SiO2 on strained Si0.75Ge0.25(110), lattice-matched in-plane to Si, Si dangling bond (backed by three Si, a centre of the Pb family) with N in place of the Si near the interface, depth in Si0.75Ge0.25 = 1.0 Å, relative to interface 1 by DFT-HSE06 (remark: one site in one model; shallow levels aren't counted) → charge state with the lowest formation energy at every Fermi level in the Si0.75Ge0.25 gap 0.00 e